First-principles data

InCs4Br5 in I4; r2SCAN+rVV10; heat of formation: -1.75 eV per atom
C7H4IN in P21/c; r2SCAN+rVV10 shifted to the HSE06 gap; n (E ∥ b, λ = 589 nm): 1.81; refractive index n at 41° from [100] (λ = 589 nm): 1.93; n(589 nm) at 24° from c: 2.10
Hf4VIn3 in P4/mmm; r2SCAN; Fermi-level DOS including spin-orbit effects: 0.77 per eV per atom
FePbCs2Br6 in Immm; r2SCAN+U+rVV10; hole eff. mass (c direction): 1.2 m_0; m_h* (∥ a): 1.4 m_0; b-axis hole effective mass: 1.6 m_0
Sn4Au3NiLa2 in P-4m2; r2SCAN; ħω_p (intraband, unscreened): 4.33 eV; minimum unscreened plasma energy over polarizations: 3.27 eV; ħω of the lowest plasmon: 12.24 eV; Q_LSP (−ε′/ε″) at 633 nm: 0.12; solar absorptance of an opaque sample: 42 %; daylight transmission at 10 nm thickness: 27 %
Ir4La8Sr in C2/m; r2SCAN; nearest-neighbour La–Ir distance: 2.87 Å; nearest-neighbour Sr–La distance: 4.26 Å
Ga2Zn3Ca in C2/m; r2SCAN; Zn 3d electron count per atom (filled states): 10; band center ε_3d − E_F of occupied Zn states: -7.62 eV; Ga 4s electron count per atom (filled states): 1.5; band center ε_4s − E_F of occupied Ga states: -6.56 eV; Ga 4p electron count per atom (filled states): 3.4; band center ε_4p − E_F of occupied Ga states: -2.66 eV
AgNa4TeO6 in C2/c; r2SCAN; nearest-neighbour Te–O distance: 1.89 Å; nearest-neighbour Ag–O distance: 2.17 Å; nearest-neighbour Na–O distance: 2.28 Å
C20H20N4O6S2 in P-1; r2SCAN+rVV10; volume: 9.2 A^3/atom
PbZrV2O8 in P-3m1; r2SCAN; CBM effective mass: 1.60 m_0
FeN4H10S2O8 in P-1; r2SCAN+U+rVV10; electron effective mass along an axis tilted 2 degrees from [101]: 42 m_0
PtCoMo2 in Pmmm; r2SCAN; ε_1 at 633 nm: -3.3; imaginary part of the relative permittivity at 633 nm: 38
Nb3InLiCl9 in P-1; r2SCAN; energy offset between the first and second valence bands: 1.05 eV
CuSrKBr5 in C2/c; r2SCAN+U+rVV10; total magnetic moment per atom: 0.00 Bohr magnetons per atom
V12IrGe3 in Pmmm; r2SCAN; Im ε_inter at ħω = 0.5 eV: 118; Im ε_inter at ħω = 0.75 eV: 63; Im ε_inter at ħω = 1 eV: 54; Im ε_inter at ħω = 1.25 eV: 50; Im ε_inter at ħω = 1.5 eV: 46; Im ε_inter at ħω = 2 eV: 31
CeAgCsCl6 in P-31c; r2SCAN+rVV10; Cs 5p electron count per atom (filled states): 6.0; centroid of the occupied Cs 5p PDOS (E_VBM = 0): -6.86 eV; Ag 4d electron count per atom (filled states): 9.9; centroid of the occupied Ag 4d PDOS (E_VBM = 0): -1.63 eV; Ce 5d electron count per atom (filled states): 1.9; Ce 4f electron count per atom (filled states): 1.0
NpCuLiO4 in Imma; r2SCAN+U; total magnetic moment per atom: 0.14 Bohr magnetons per atom
SnNpNa2O6 in P2_1/c, Np-237 Moessbauer spectrometry; r2SCAN; chemical isomer shift of neptunium with respect to NpAl2: -62 mm/s
Be3Rb2S4 in Ibam; r2SCAN; b-axis electron effective mass: 0.45 m_0; m_e* along a: 0.45 m_0; electron effective mass along c: 0.58 m_0
PdLaCa2 in Pnma; r2SCAN; La 5d electron count per atom (filled states): 2.5; band center ε_5d − E_F of occupied La states: -1.26 eV; La 4f electron count per atom (filled states): 0.1; band center ε_4f − E_F of occupied La states: -2.05 eV; Pd 4d electron count per atom (filled states): 9.4; band center ε_4d − E_F of occupied Pd states: -3.34 eV
BiFe2OsO8 in Cmmm; r2SCAN+U; Os 5d electron count per atom (filled states): 5.2; band center ε_5d − E_F of occupied Os states: -4.91 eV; O 2p electron count per atom (filled states): 5.0; band center ε_2p − E_F of occupied O states: -4.18 eV
YMg2Pd4Sn in R-3m; r2SCAN; Fermi-level DOS including spin-orbit effects: 0.27 per eV per atom
Pd2NiMg3 in P4/mmm; r2SCAN; width of the hyperbolic frequency range: 0.00 eV; average imaginary part of the interband relative permittivity (800–2500 nm): 21
CuSr2O2I2 in I4/mmm; r2SCAN+rVV10; CBM effective mass: 1.10 m_0
BiY5Se4 in C2/m; r2SCAN+rVV10; resistivity–mean free path product along the worst axis: 23.2 ×10⁻¹⁶ Ω m²
Au2Pd3Mn in Cmmm; r2SCAN; Mn 3d electron count per atom (filled states): 5.4; band center ε_3d − E_F of occupied Mn states: -3.13 eV; Pd 4d electron count per atom (filled states): 9.4; band center ε_4d − E_F of occupied Pd states: -2.41 eV; Au 5d electron count per atom (filled states): 9.7; band center ε_5d − E_F of occupied Au states: -4.31 eV
Co2K5O6 in C2/c; r2SCAN+U; largest on-site spin moment (sphere-integrated): 2.82 Bohr magnetons; altermagnetic stabilisation energy, min E_other − min E_AM: -0.5 meV per magnetic atom
Al4Pt3RhY2 in P-4m2; r2SCAN; σ_abs/V for a small spherical nanoparticle in water at λ = 400–700 nm: 24 μm²/μm³; σ_abs/V for a small spherical nanoparticle in water at λ = 700–1350 nm: 5.7 μm²/μm³
ZrCu2Ca2S5 in C2/m; r2SCAN shifted to the HSE06 gap; theoretical absorption threshold measured from the band-gap energy: 0.21 eV; lowest photon energy with direct absorption coefficient α_dir ≥ 10 μm⁻¹: 2.56 eV; direct-transition absorption coefficient α(589 nm): 3.9 per μm; maximum theoretical PV efficiency for a 0.5-micrometer-thick absorber (direct absorption only): 22.4 %
AlAuCuTi in F-43m; r2SCAN; Al 3p electron count per atom (filled states): 2.8; band center ε_3p − E_F of occupied Al states: -4.03 eV
MgSrBaSb2 in Cmc2_1, Sb-121 Moessbauer spectrometry; r2SCAN+rVV10; ⟨δ⟩ relative to InSb: 1.31 mm/s
Ba2TiS4 in I4/mmm; r2SCAN+rVV10; m_h* (ab plane): 0.47 m_0